DFT results

crystal, space group, case, method, remark, result
Ca6PtO8, No. 225, "neutral O vacancy (6-fold site), cell size N_atoms = 30", DFT-PBEsol, "doubtful: the moment doesn't fit the electron count, so bands are partly filled on this k-mesh", net spin moment of the cell 0.536 μB; largest spin moment on one atom 0.044 μB
SrAcO2I, No. 107, -, DFT-r2SCAN, -, elastic constant C44 7.08 GPa; Poisson's ratio (Hill average) 0.289; longitudinal speed of sound in a polycrystal 3.107 km/s; transverse speed of sound in a polycrystal 1.694 km/s; elastic Debye temperature 190.3 K
RhAg2Zn5, No. 139, "(100) facet, 7.8 Å thick", DFT (LDA), -, work function 4.3 eV
CaLa2Ag6, No. 191, "(10-10) facet, 14.3 Å thick", r²SCAN+SOC, -, computed band gap 0.0 eV
calcium nitride chloride (Ca2NCl), No. 194, -, MACE-MPA-0 (machine-learned potential), -, volume 19 Å³/atom
NbNi2, P63/mmc, -, rev-vdW-DF2, -, density of states within about 0.4 eV of the Fermi level 1.369 states/eV per atom
YScAg4, Cmmm, "(100) surface, 10.2 Å film", DFT-r2SCAN, -, work function 3.8 eV
Ni3Au2CuSn6, No. 164, "(10-10) facet, 10.6 Å thick", DFT (LDA), -, density of states within about 0.2 eV of the Fermi level 0.551 states/eV per atom
La5NS4, No. 166, -, BLYP, -, density of states within about 0.2 eV of the Fermi level 0.509 states/eV per atom
LaYAgZn, P4mm, "(110) surface, 10.2 Å film", PET-MAD-S 1.6 (machine-learned potential), -, surface energy 0.9 J/m2
CoNi3Si4, No. 26, -, DFT-PBEsol, -, density of states within about 0.4 eV of the Fermi level 0.285 states/eV per atom
Bi2Se2Te, No. 160, "nanosheet, 3-layer stack", rVV10, -, cleavage energy 0.5 J/m2
LaYAl2, P4/mmm, "(110) surface, 5.2 Å film", DFT-HSE06, -, computed band gap 0.0 eV
Ca3MgS2O2, Cmmm, -, DFT-r2SCAN, -, mean electron effective mass 0.45 m_e
Ru3Pd2Ni3Ge8, No. 6, -, DFT-HSE06, -, density of states within about 0.4 eV of the Fermi level 0.172 states/eV per atom
molybdenum(IV) telluride (MoTe2), -, "vanadium dopant on a Mo site in a sheet, 1 out of 12", MACE-MPA-0 (machine-learned potential), -, substitution energy 0.2 eV
MgFeIr2, No. 225, "neutral Fe vacancy, 32-site supercell, all Δμ = 0 relative to the elemental phases", SevenNet-0 (machine-learned potential), -, formation energy 2.7 eV
PtAl4Si, No. 166, "(10-10) facet, 4.9 Å thick", optB88-vdW, -, computed band gap 0.0 eV
PrCo2Si2, No. 139, "(100) facet, 3.9 Å thick", MS-PBEl, -, density of states within about 0.2 eV of the Fermi level 2.194 states/eV per atom; spin polarisation near the Fermi level 39.08 %; largest spin moment on one atom 0.422 μB
TaW, No. 2, "neutral W vacancy (site 4 of 4), cell size N_atoms = 32", SG4, -, density of states within about 0.4 eV of the Fermi level 0.824 states/eV per atom
Nb5Mo4Al, No. 123, "(110) facet, 4.6 Å thick", DFT-PBEsol, -, surface energy 2.6 J/m2
PtPdTe2Se2, No. 7, "(010) facet, 6.5 Å thick", DFT-r2SCAN, -, electron affinity 4.8 eV
CaBiO3, No. 14, "(010) facet, 6.0 Å thick", HISS, doubtful: it includes the strain energy of another functional's geometry, surface energy 0.8 J/m2
ZnSb2Te, No. 160, -, DFT (LDA), -, computed gap between filled and empty levels 0.000 eV